Calculated properties

r2SCAN+rVV10 gives a 4-atom Cu cluster on TiN(111) capped by 1 ML O occupying the N sites of the following layer (lowest flat-lying form) (remark: an idealized termination) a shortest Cu-Cu distance within the cluster of 2.34 Å, a shortest distance to a surface O atom of 1.88 Å, a net Bader charge on the cluster of 1.37 e, a net Hirshfeld spin moment on the cluster of 0.0 μB and an adhesion energy against the free cluster frozen in this shape (positive if bound) of 3.35 eV.